With r2SCAN+rVV10, we obtain for a (010)-oriented Ba3SnP3 surface (P21/c) (outermost layer Ba, subsurface P, from the bulk band edges) an electron affinity (EA) of 1.56 eV.
Calculations on the (F_i + H_i) complex in alpha-quartz silicon(IV) oxide (P3221) with HSE06 (remark: F_i can rearrange into a lower defect) yield a binding energy for F_i^0 + H_i^+ -> (F_i-H_i)^+ (positive means attraction) of 0.38 eV, a binding energy for F_i^- + H_i^+ -> (F_i-H_i)^0 (positive means attraction) of 2.32 eV and a binding energy for F_i^- + H_i^- -> (F_i-H_i)^2- (positive means attraction) of -0.49 eV.
With HSE06, we obtain for the (0001) surface of RbScCr2O8 (P-3m1) (ending in half a plane of Rb over O, from the bulk band edges) an electron affinity (EA) of 3.32 eV.
Calculations on GeV4Se8 (I-4m2) with r2SCAN yield a heat of formation of -0.84 eV per atom.
Calculations on Ba vacancy in BaHgSe2 (Pmc21) (site 2a at 0 0.39 0.32) with HSE06 (remark: further charges may be stable) yield a (2+/2-) charge transition level above the VBM of 0.55 eV and a (2+/2-) charge transition level below the CBM of 1.02 eV.
Calculations on the V_O defect in BaSi6ON8 (Imm2) (at the allowed chemical potentials that minimize its formation energy) with r2SCAN with HSE06 band edges (remark: further charges may be stable) yield a defect formation energy at the valence band maximum (q = 0) of 0.53 eV, a defect formation energy at the valence band maximum (q = -1) of 5.21 eV, a defect formation energy at the valence band maximum (q = -2) of 10.13 eV, a defect formation energy at the valence band maximum (q = -3) of 15.82 eV and a defect formation energy at the valence band maximum (q = -4) of 22.01 eV.
Calculations on Zr on Li's site in ferroelectric LiTaO3 (R3c) (in the growth that favours it most) with r2SCAN with HSE06 band edges yield a formation energy with the Fermi level at midgap of -3.56 eV.
Calculations on the V_Au defect in Au2(Se2O5)(SeO3)2 (C2/c) (Wyckoff position 4c at (0.25, 0.25, 0), chemical potentials set by the host's decomposition phases) with r2SCAN with HSE06 band edges (remark: further charges may be stable) yield a defect formation energy at the valence band maximum (q = +3) of 2.29 eV, a defect formation energy at the valence band maximum (q = +2) of 1.72 eV, a defect formation energy at the valence band maximum (q = +1) of 2.34 eV, a defect formation energy at the valence band maximum (q = 0) of 3.88 eV, a defect formation energy at the valence band maximum (q = -1) of 5.25 eV and a defect formation energy at the valence band maximum (q = -2) of 7.57 eV.
With HSE06, we obtain for the (001) surface of Sr2MgGe2O7 (P-421m) (ending in 2 Sr over 2 O, from the bulk band edges) an electron affinity (EA) of -0.90 eV.
With HSE06, we obtain for a (10-14)-oriented CsSmS2 surface (R-3m) (outermost layer S, subsurface CsSm, from the bulk band edges) (remark: 4f levels left out) an electron affinity (EA) of 2.05 eV.
Calculations on a substitutional vanadium impurity at the Ti site in PX-phase lead titanium oxide with r2SCAN with HSE06 band edges yield an unpaired electron number in the q = +1 state of 0.00, an unpaired electron number in the q = 0 state of 1 and an unpaired electron number in the q = -1 state of 2.
Calculations on Si on B's site in CoBO3 (R-3c) (in equilibrium with the phases into which the crystal would decompose) with r2SCAN with HSE06 band edges yield a defect formation energy at the valence band maximum (q = +1) of 0.33 eV and a defect formation energy at the valence band maximum (q = 0) of 1.87 eV.
Calculations on the V_P defect in Ag3P11 (Cm) (crystallographic site 4b, atomic coordinates (0.33, 0.28, 0.27)) with r2SCAN with HSE06 band edges (remark: further charges may be stable) yield a (+/-) charge transition level above the VBM of 0.86 eV and a (+/-) charge transition level below the CBM of 0.58 eV.
With HSE06, we obtain for a (11-2)-oriented C3H6N7NaO2 surface (C2/c) (outermost layer H (out of Na2H6), subsurface H2O (out of CH2NO2), N (out of HN2), N, C (out of CN2), CN, 2 N (out of CN2), HN (out of HN2), CHNO2 (out of CH2NO2) and Na2H6, from the bulk band edges) an ionisation energy of 7.27 eV.
With r2SCAN, we obtain for the random-alloy phase of Ti2Al0.25Sn0.75C (P63/mmc) a heat of formation of -0.81 eV per atom.
Calculations on the (010) surface of Zn4MnTe5 (Cm) (ending in Zn4MnTe5 over Zn4MnTe5) with r2SCAN+rVV10 yield a calculated forbidden gap width at the crystal surface of 1.94 eV.
Calculations on a (0001)-oriented W3Se4S2 surface (P-6m2) (outermost layer Se, subsurface W, Se and S) with r2SCAN+rVV10 yield a cleavage energy E_cl of 16.7 meV/Å^2 and an azimuthally averaged tensile surface stress of 0.0 N/m.
Calculations on a (105)-oriented Ag3InAl2Se6 surface (I-4) (outermost layer Ag, subsurface AgSe and, on the other side, outermost layer InSe, subsurface Se) with r2SCAN+rVV10 yield an average surface energy of 0.54 J/m², an E − E_VBM of occupied surface states of 0.32 eV and a mean tensile surface stress averaged over in-plane directions of 0.3 N/m.
With r2SCAN+rVV10, we obtain for LaNI (C2/m) an exfoliation energy normalised by in-plane area of 14.7 meV/Å^2, an exfoliation energy per atom of 37 meV atom⁻¹ and a monolayer IP of 5.28 eV.
Calculations on the O_i defect in Ba3Ti2O7 (Fmm2) with r2SCAN with HSE06 band edges yield a (+/0) charge transition level above the VBM of 0.95 eV, a (+/0) charge transition level below the CBM of 2.92 eV, a (0/2-) charge transition level above the VBM of 2.31 eV and a (0/2-) charge transition level below the CBM of 1.56 eV.
With HSE06, we obtain for the (O_As + O_As) complex in aluminium arsenide (AlAs) (remark: the host may rearrange around O_As–O_As(0)) a binding energy for Fermi energy at mid-gap (positive means attraction) of 0.95 eV and a binding energy for neutral defects (positive means attraction) of 1.71 eV.
Calculations on the Si_Al defect in K3Al2As3 (P21/m) with HSE06 yield a (+/0) charge transition level above the VBM of 1.61 eV, a (+/0) charge transition level below the CBM of 0.47 eV, a (0/-) charge transition level above the VBM of 1.70 eV and a (0/-) charge transition level below the CBM of 0.39 eV.
With r2SCAN with HSE06 band edges, we obtain for the Se_Te defect in pyrite-type ruthenium ditelluride (at the allowed chemical potentials that minimize its formation energy) a defect formation energy at the valence band maximum (q = 0) of 0.23 eV.
Calculations on the N_Te defect in molybdenum(IV) telluride (MoTe2) (P-6m2) (2h site at (1/3, 2/3, 0.08), under growth conditions most favorable to the defect) with r2SCAN+rVV10 with HSE06 band edges yield a defect formation energy at the valence band maximum (q = +1) of 1.52 eV, a defect formation energy at the valence band maximum (q = 0) of 1.69 eV and a defect formation energy at the valence band maximum (q = -1) of 2.43 eV.